According to DFT-r2SCAN, Sc6MnCo5 (Immm) has a N(EF) of 0.37 per eV per atom.
At the DFT-r2SCAN level, orthorhombic Mg3PtZn (Pmmn) shows an average Bader charge of Mg of 1.51 e, an average Bader charge of Pt of -3.08 e and an average Bader charge of Zn of -1.44 e.
According to DFT-r2SCAN, monoclinic LaZn11Ge (C2/m) has an unscreened free-electron (Drude) plasma energy of 5.36 eV, a minimum unscreened ħω_p over polarizations of 4.78 eV, a lowest plasmon excitation energy of 12.57 eV, a plasmonic quality factor −ε1/ε2 at 633 nm of 0.51, a solar absorptance of an opaque sample of 27 % and a visible transmittance T_vis at a film thickness of 10 nm of 12 %.
At the DFT-HSE06 level, alpha-MnCl2·4H2O shows a maximum absolute site-projected moment within Mn spheres of 4.28 Bohr magnetons.
At the r2SCAN+rVV10 level, monoclinic Y6SbTe3Se2 (C2/m) shows an imaginary part of the interband dielectric function at 0.5 eV of 38, an imaginary part of the interband dielectric function at 0.75 eV of 17, an imaginary part of the interband dielectric function at 1 eV of 16, an imaginary part of the interband dielectric function at 1.25 eV of 16, an imaginary part of the interband dielectric function at 1.5 eV of 7.6 and an imaginary part of the interband dielectric function at 2 eV of 3.9.
At the DFT-r2SCAN level, Y3Pd7Ga4 (C2/m) (remark: metallic, and in good metals electrons carry most of the heat) shows a Pugh ratio (K/G) of 2.84, a speed of longitudinal sound waves of 4.59 km/s, a shear sound velocity of 2.25 km/s, a mean acoustic wave velocity of 2.52 km/s, a ΘD of 288 K and a κL,min of 0.74 W m-1 K-1.
At the DFT-r2SCAN level, tetragonal Li4Mg2HgGa (P-4m2) shows a n(Hg 5d) per atom summed over filled states of 9.9, a Hg 5d-band center vs. EF (occupied states) of -7.66 eV, a n(Ga 4s) per atom summed over filled states of 1.6, a Ga 4s-band center vs. EF (occupied states) of -5.91 eV, a n(Ga 4p) per atom summed over filled states of 3.6 and a Ga 4p-band center vs. EF (occupied states) of -1.70 eV.
According to r2SCAN+U+rVV10, TlPuTiCl6 (C2/c) has an unsigned on-site spin magnetic moment (Pu, w/ SOC) of 4.61 Bohr magnetons, an unsigned on-site spin magnetic moment (Ti, w/ SOC) of 1.50 Bohr magnetons and a spin contribution to the total magnetic moment with SOC of 6.85 μB per formula unit.
According to DFT-r2SCAN, the 193Ir Mössbauer spectrum of Sc2IrPd (P4/mmm) has an Ir IS vs. Ir metal of 1.35 mm/s.
At the DFT-r2SCAN level, Ta5RuPt4 (P4/mmm) shows a N(EF) of 0.66 per eV per atom.
At the r2SCAN+U level, rhombohedral HgIn2NpCl6 (R3) shows a n(Np 5f) per atom summed over filled states of 3.8, a normalized first moment of the occupied Np 5f projected density of states about the VBM of -1.80 eV, a n(Cl 3p) per atom summed over filled states of 5.3 and a normalized first moment of the occupied Cl 3p projected density of states about the VBM of -2.72 eV.
According to DFT-r2SCAN, orthorhombic Y2Pd2Si3 (Cmcm) has a N(EF) of 0.42 per eV per atom.
At the r2SCAN + SOC level, tetragonal Ni4Rh3Zn (I4/mmm) shows an orbital contribution to the Ni magnetic moment with spins oriented along the c axis of 0.059 Bohr magnetons and a local orbital moment on Ni for spin quantisation along the a axis of 0.049 Bohr magnetons.
At the DFT-r2SCAN level, tetragonal AmClF (P4/nmm) shows a formation energy from the elements of -3.23 eV atom⁻¹.
At the r2SCAN+rVV10 level, monoclinic La4SbPSe2 (P2/m) shows a calculated E_gap with SO coupling of 0.00 eV.
At the r2SCAN+rVV10 shifted to the HSE06 gap level, cubic Sr6Si2NBr (Fm-3m) shows a long-wavelength refractive index of 3.91, a high-frequency dielectric constant of 15.3, a n(589 nm) of 3.48, a direct-transition absorption onset at α = 1 × 10⁴ cm⁻¹ of 0.49 eV, a calculated absorption onset energy minus bandgap of 0.02 eV and a direct-transition absorption onset at α = 10 × 10⁴ cm⁻¹ of 0.96 eV.